vanadium disilicide (VSi2) in Fddd, No. 70; MACE-MPA-0 (machine-learned potential); minimum optical phonon frequency ω_min at the Γ point (imaginary modes negative) 200.5 cm⁻¹
lithium hafnate (Li2HfO3) in C2/m, No. 12; G0W0+BSE; binding energy Eb of the lowest-energy direct exciton 0.915 eV; excitation energy of the lowest-lying bright excitonic state 6.128 eV; refractive index at 589 nm including excitonic effects 1.886